[HSEsol+SOC] monoclinic C4HfNbTi2 (P2/m): electronic density of states near the Fermi level (within about 0.2 eV) = 0.169 states/eV per atom
[N12-SX] rhombohedral Mg2S4SeZn3 (R3m), at the lattice parameters of Mg2Cd3S4Se: calculated minimum direct band gap = 2.421 eV
[PBEsol+DMFT] tetragonal CaO4Ru (I41/a), (001) in-plane biaxial strain of +0.5%: maximum dynamically screened moment of a d shell in the paramagnetic state = 1.248 μ_B, largest instantaneous d-shell moment m_inst = 1.937 μ_B
[LDA] tetragonal Cu2HgPbSe4 (I-42m): ΔEf = -0.20 eV/atom
[DD-r²SCANH+SOC] TiNBr (R-3m): calculated minimum direct band gap = 2.335 eV
[rVV10] monoclinic NbPt2S6 (C2/m): ΔEf = -0.60 eV/atom
[r²SCAN] tetragonal Al2CoNi (P4/mmm): ΔEf = -0.63 eV/atom
[BEEF-vdW] tetragonal Nb2Pd (I4/mcm) (remark: doubtful: the average over energy may be far from the value at the Fermi level itself, and can even change the other way): electronic density of states near the Fermi level (within about 0.2 eV) = 1.139 states/eV per atom